- aluminum–cerium co-doped tetragonal ZrO2 (P42/nmc), on 6.25% and 3.12% of cation sites respectively, with 1.56% of O sites vacant as compensation, stress-free, one quasi-random Zr29Al2CeO63 cell: r²SCAN+rVV10 (remark: the tetragonal cell is distorted, and is tetragonal only on average) density 5.910 g/cm³, effective polar phonon frequency 241 cm-1